{"compound": "Lu4MnS7", "space_group": "C2/m", "method": "r²SCAN", "density [g/cc]": 6.41, "energy above the convex hull of competing phases [meV/atom]": 55, "energy of cohesion [eV/atom]": 5.51}